DFT results

1. Y₃Cu₂Zn₄(110) (C2/m), d_slab = 7.9 Å: WC DOS near EF (about ±0.2 eV) 0.901 states/eV per atom
2. Au₄Si(001) (C222₁), d_slab = 7.8 Å: HSE12s DOS near EF (about ±0.2 eV) 0.285 states/eV per atom
3. MnN (I4/mmm), substitutional S on the N site, on 1 of 16 sublattice sites: SevenNet-0 (machine-learned potential) (remark: doubtful) substitution energy 1.74 eV
4. Ga₃Al₂PSb₄(11-20) (R3m), d_slab = 6.4 Å: AM05 VBM depth below vacuum 4.74 eV
5. PdF₃(10-10) (P321), d_slab = 15.6 Å: LDA DOS near EF (about ±0.2 eV) 0.644 states/eV per atom
6. ZrCo6Si6 (P6/mmm): LDA calculated VBM–CBM gap 0.00 eV
7. SrIrBN (P4/nmm), substitutional P on the N site, on 1 of 8 sublattice sites: vdW-DF-C09 (remark: doubtful: it includes the strain energy of another functional's geometry) substitution energy 2.52 eV
8. Pt₂NiGe₄ (R-3m): r2SCAN DOS near EF (about ±0.4 eV) 0.351 states/eV per atom
9. ZrIrGa₂ (Cmcm): HSE06 DOS near EF (about ±0.4 eV) 0.362 states/eV per atom
10. Mg₅Pd₂Cu (Pbam), substitutional Ca on the Mg site (13-fold site), on 1 of 20 sublattice sites: r2SCAN+rVV10 substitution energy 0.49 eV
11. NbFeIrNi (Pmmm), substitutional Pt on the Ni site, on 1 of 8 sublattice sites: BEEF-vdW DOS near EF (about ±0.4 eV) 0.618 states/eV per atom, spin polarization near the Fermi level -46.02 %, total spin moment per cell 13.54 Bohr magnetons, largest local magnetic moment (spin contribution) 2.044 Bohr magnetons
12. Zn₆Se₅Te (P3m1), substitutional Cl on the Se site (site 1 of 5), 20% Cl substitution: PBEsol (remark: doubtful) total spin moment per cell 0.277 Bohr magnetons, largest local magnetic moment (spin contribution) 0.086 Bohr magnetons
13. Nb₂Co₂In (P4/mbm): PBEsol (remark: without LO-TO splitting) highest Γ-point phonon frequency 285 cm⁻¹
14. Sr₅AgZn₄ (P4/mmm): optPBE-vdW (remark: doubtful: it includes the strain energy of another functional's geometry) E_f -0.28 eV per atom
15. Rb₄IrO₄ (C2/m), neutral O monovacancy, supercell size: 36 atoms: LDA calculated occupied-unoccupied gap 0.000 eV
16. zinc-blende MgS: PBEsol polycrystalline P-wave velocity 6.321 km/s, polycrystalline shear wave velocity 2.973 km/s, elastic-constant Debye temperature TD 352.6 K
17. Ag₅Sn (R32), substitutional Pb on the Ag site (next to 10 Ag and 2 Sn), on 1 of 20 sublattice sites: PBEsol substitution energy 0.51 eV
18. Ni₁₀AlIn₅ (Immm): PBEsol atomic volume 13.4 Å³ per atom
19. YAlN₂(010) (Pna2₁), d_slab = 7.0 Å: optB88-vdW (remark: doubtful: it includes the strain energy of another functional's geometry) surface energy σ 1.65 J/m^2
20. LaAuO₃ (P2₁/m), neutral O monovacancy (4-fold site), 30-atom cell, chemical potentials of the pure elements: r2SCAN+D4 (remark: doubtful: it includes the strain energy of another functional's geometry) E_form 2.70 eV
21. Eu₂H₃Br(11-20) (P-3m1), d_slab = 5.9 Å: PBEsol largest local magnetic moment (spin contribution) 6.655 Bohr magnetons
22. CdSnAsSb(010) (Cc), d_slab = 4.5 Å: r2SCAN mean nearest-neighbour (NN) spacing 2.609 Å, distance between the top and bottom atomic planes of the slab 2.989 Å, closest atom–atom distance 2.535 Å
23. FrRbK₂Br₂Cl₂ (P2/m): r2SCAN elastic-constant Debye temperature TD 147.8 K
24. rhombohedral LaAlO3 (R-3c), Ru substituting for Al, 12.5% Ru: r2SCAN unit-cell parameter a 5.420 Å, lattice parameter c 13.13 Å, average nearest-neighbor distance at the 6-coordinate dopant site 2.019 Å, relative change in mean atomic volume 2.100 %
25. RbBeI3 (C2/m), (001) surface, 18.0 Å film: HISS CBM depth below vacuum 1.41 eV
26. Sr₄ZnIn (P4/mmm), neutral Sr monovacancy (4-fold site), 24-atom cell, chemical potentials of the pure elements: r2SCAN (remark: doubtful: a label or description may not fit the structure that was computed) E_form 1.51 eV
27. Pd₂AuBi, (110) film, ≈9 Å thick, Au → Ag substitution at the outermost Au sites: HSE12s work function φ 4.50 eV
28. In₇AlP₆As₂ (R3m), neutral P monovacancy (site 6 of 6), 48-atom cell, chemical potentials of the pure elements: r2SCAN+rVV10 (remark: doubtful: it includes the strain energy of another functional's geometry) E_form 2.81 eV
29. Cs₂AgCoI₆ (P-3m1): r2SCAN (remark: doubtful) hole effective mass mh* harmonically averaged over directions 2.087 m₀
30. Ba₂OsHO₆ (Cm): WC (remark: not the ground state) calculated widest band gap in the vicinity of the Fermi level 1.157 eV, calculated occupied-unoccupied gap 0.000 eV
31. BaSrSi (F-43m), neutral Ba monovacancy, 24-atom cell, chemical potentials of the pure elements: N12 (remark: doubtful: it includes the strain energy of another functional's geometry) E_form 2.03 eV
32. FrNa₂Li₂CuP₂ (C2/m): HSE06 atomic volume 25.4 Å³ per atom